With r2SCAN+rVV10, we obtain for a lone Cu adatom on stepped Ru(0001) at the B step (triangular microfacet) (remark: this method missed its lab check on barriers; the program warned about an electronic state; the slab's magnetism may be an artefact) a barrier for descending the step by a hop, from its upper edge of 0.591 eV, a Ehrlich-Schwoebel barrier by a hop (descent saddle less terrace saddle) of 0.552 eV, a barrier for descending the step by exchange, from its upper edge of 1.036 eV and a Ehrlich-Schwoebel barrier by exchange (descent saddle less terrace saddle) of 0.997 eV.
Calculations on a single Al adatom at an A step (with a square microfacet), with Co in every second site of its edge, of Al(111) with RPBE (remark: the same calculation in r2SCAN+rVV10 missed its lab check on barriers; the adatom is metastable, as it's lower once it enters or rearranges the surface; it may sink or react before it hops; the clean slab's structure differs between functionals; the added element's arrangement is assumed) yield a barrier for descending the step by a hop, from its upper edge of 0.380 eV and a barrier for descending the step by exchange, from its upper edge of 0.388 eV.